Calculated properties

When Si at the Σ7 (321)[-111] symmetric tilt grain boundary in fcc Ir (1.21 solute atoms per nm²) is calculated with PBEsol (remark: the same calculation in r2SCAN missed its lab check), the ΔE_seg of the lowest-energy segregation site vs. the most stable bulk Ir site (negative = favourable) is -0.96 eV.